With DFT (LDA), we obtain for a two-dimensional structure of Ti2SbTe2 [R-3m] (1 layer) a vacuum work function of 5.0 eV. With DFT (r2SCAN), we obtain for YCuAl2 [C2/m] a cell length a of 9.430 Å, a b-axis lattice constant of 5.445 Å and a c-axis length of 8.938 Å. Calculations on the AuSnSb(001) surface [P213] (13.3 Å film) with TM yield a calculated band gap E_g of 0.0 eV. Calculations on Nb3FeNi [Fmmm] with DFT (PBEsol) yield an average DOS within approximately ±0.4 eV of the Fermi level of 1.159 states/eV per atom. Calculations on the neutral Ta(In) defect in Ta3In [Pm-3n] (32-atom cell) with DFT (PBEsol) yield an average DOS within approximately ±0.4 eV of the Fermi level of 1.082 states/eV per atom. Calculations on the Ag(Mn) defect in Na2MnTiS4 [P2/m] (1 in 4) with DFT (r2SCAN) yield a substitution energy of 2.6 eV. With DFT (r2SCAN), we obtain for the W(V) defect in Ti5VC3 [Cmmm] (1 in 4) an average DOS within approximately ±0.4 eV of the Fermi level of 0.579 states/eV per atom. Calculations on Na2TlPS4 [I-42m] with hybrid DFT (HSE06) yield a formation enthalpy of -0.8 eV atom⁻¹. Calculations on the (110) surface of Ba3Ag4Sn2 [C2/m] (8.9 Å film) with r2SCAN+SOC yield an average DOS within approximately ±0.2 eV of the Fermi level of 0.706 states/eV per atom. With DFT (PBEsol), we obtain for the RuIr2Co2(10-10) surface [P-3m1] (6.9 Å film) an average DOS within approximately ±0.2 eV of the Fermi level of 1.212 states/eV per atom, a DOS spin polarization near E_F of -32.89 % and a highest spin magnetic moment among all atomic sites of 1.851 μB. Calculations on the In(Ge) defect in Ca5GaGe2 [I4/mcm] (1 in 8) with r2SCAN+SOC yield an average DOS within approximately ±0.4 eV of the Fermi level of 0.612 states/eV per atom. Calculations on the Ba5Ag(110) surface [P4/mmm] (8.8 Å film) with hybrid DFT (HSE06) yield a calculated band gap E_g of 0.0 eV. Calculations on Si substituting for Ga (site 5 of 6) in InGa6As6Sb [Cm] (1 in 18) with hybrid DFT (HSE06) (remark: doubtful: it includes the strain energy of another functional's geometry) yield a substitution energy of 1.7 eV. Calculations on a neutral Ni-on-Al antisite (8-fold site) in Ru2NiCuAl2 [P4mm] (24-atom cell) with hybrid DFT (HSE06) yield an average DOS within approximately ±0.4 eV of the Fermi level of 0.547 states/eV per atom. Calculations on the neutral He(i) defect in Hf4GePN2 [P-6m2] (32-atom cell) with rMS-RPBEl yield an average DOS within approximately ±0.4 eV of the Fermi level of 0.307 states/eV per atom. With MACE-MPA-0 (machine-learned potential), we obtain for Pt4Au4MgAg7 [R3m] a bulk modulus K of 126 GPa. Calculations on the Pd(Mg) defect in MgO (1 in 27) with DFT (r2SCAN) yield a total spin magnetic moment of the cell of 2 μB and a highest spin magnetic moment among all atomic sites of 1.307 μB. With DFT (PBEsol), we obtain for the neutral Mn(Cu) defect (6-fold site) in MnCu2TeO6 [R3] (40-atom cell) a mean outward displacement of first-shell atoms from the defect site of -0.153 Å and a maximum host-atom displacement of 0.265 Å. With rVV10+U, we obtain for the alpha-UO3(10-10) surface [P-3m1] (16.3 Å film) a CBM depth below vacuum of 5.8 eV. With DFT (PBEsol), we obtain for a (001) film of MoRu6 (about 12 Å thick ({210} on the underlying cubic axes), with Ni for the outermost Ru) a vacuum work function of 4.6 eV. With DFT (PBEsol), we obtain for the Ag(Sn) defect in D019 Ti3Sn (16.7% Ag) (remark: doubtful: the average over energy may be far from the value at the Fermi level itself, and can even change the other way) an average DOS within approximately ±0.4 eV of the Fermi level of 1.199 states/eV per atom. With DFT (r2SCAN), we obtain for the Au2Sn3(0001) surface [P63/mmc] (6.6 Å film) a vacuum work function of 4.1 eV. With r2SCAN+D3(BJ), we obtain for ordered Zr0.5Hf0.5S1.5Te0.25Se0.25 [Cm] a formation enthalpy of -1.7 eV atom⁻¹. Calculations on the Tl(Sn) defect (site 2 of 5) in Sn5Ge7 [Cm] (1 in 10) with DFT (LDA) yield an average DOS within approximately ±0.4 eV of the Fermi level of 0.158 states/eV per atom. Calculations on HfTiMoSi6 [P2] with rev-vdW-DF2 yield an average DOS within approximately ±0.4 eV of the Fermi level of 0.288 states/eV per atom. With DFT (LDA), we obtain for the YSc2Pd4In(10-10) surface [R-3m] (4.0 Å film) an average DOS within approximately ±0.2 eV of the Fermi level of 0.701 states/eV per atom. Calculations on the CaMgPt2Al2(10-10) surface [P-3m1] (3.8 Å film) with MS-B86bl yield an average DOS within approximately ±0.2 eV of the Fermi level of 0.462 states/eV per atom. With hybrid DFT (HSE06), we obtain for the (001) surface of AuIn [Cmcm] (10.7 Å film) an average DOS within approximately ±0.2 eV of the Fermi level of 0.344 states/eV per atom. With DFT (PBEsol), we obtain for the Ba2TiS3Se(010) surface [Immm] (4.9 Å film) an ionization potential of 4.6 eV. Calculations on CsSrBi [P4/nmm] with DFT (PBEsol) (remark: doubtful) yield an average ε_∞ of 7.092 and a mean long-wavelength refractive index of 2.663. Calculations on the ScAuAg(110) surface [I4mm] (9.9 Å film) with r2SCAN+SOC (remark: doubtful: it includes the strain energy of another functional's geometry) yield an E_surf of 1.2 J/m². With DFT (r2SCAN), we obtain for Cu2ZrSSeTe [P-1] a cell length a of 3.955 Å, a b-axis lattice constant of 7.249 Å and a c-axis length of 9.928 Å.